Zr2MgC (No. 160) by HSEsol → density of states within about 0.2 eV of the Fermi energy 0.510 states/eV per atom, mean carrier speed at the Fermi energy 3.689 10⁵ m/s
TiV5 (P-3m1) by DFT (r2SCAN) (remark: doubtful) → direction-averaged ρλ 5.597 10⁻¹⁶ Ω m², ρ0λ within the basal plane 6.034 10⁻¹⁶ Ω m²
Al3As2N (No. 36) by DFT (PBEsol) → mean high-frequency relative permittivity 9.300, Tr(κL)/3 at 300 K 27.21 W/(m·K), mean phonon thermal conductivity κph at 300 K, excluding phonon-isotope scattering 27.21 W/(m·K), mean long-wavelength refractive index 3.050
SrZrO3 (R-3c) by DFT (r2SCAN) → computed smallest direct gap 4.309 eV
LiBrF2 (No. 194) by RPA@r2SCAN → E_f -1.75 eV atom⁻¹
CaZnGa2Si (Imm2) by mBEEF → density of states within about 0.2 eV of the Fermi energy 0.201 states/eV per atom
SrNiCuGa (R3m) by BEEF-vdW → lowest q = 0 optical phonon frequency ν_opt (minus sign if imaginary) 71.36 cm-1
RhV (No. 65), under biaxial strain of +4.5% in the (100) plane by MS2 → density of states within about 0.2 eV of the Fermi energy 0.517 states/eV per atom, mean carrier speed at the Fermi energy 3.047 10⁵ m/s
B2 LiPd by DFT (PBEsol) (remark: without LO-TO splitting) → highest phonon wavenumber at q = 0 (without LO–TO splitting) 393 cm-1
RbMg4SbBi2 (No. 123), with the lattice vectors of CsMg4SbBi2 by HISS → computed bandgap energy 1.54 eV
AcMgGeBr (No. 166), at p = 1 GPa by r2SCAN+D3(BJ)-ATM → mean atomic volume 29.8 Å3/atom
AlW4C2As (No. 187) by DFT (LDA) (remark: doubtful: it includes the strain energy of another functional's geometry) → E_f 0.07 eV atom⁻¹